Calculated properties

Fe3Co9Si4 (space group I4/mmm)
functional: r²SCAN
formation energy: -0.38 eV atom⁻¹

LiMgZnPS (space group P3m1)
functional: GGA-PBEsol
formation energy: -0.87 eV atom⁻¹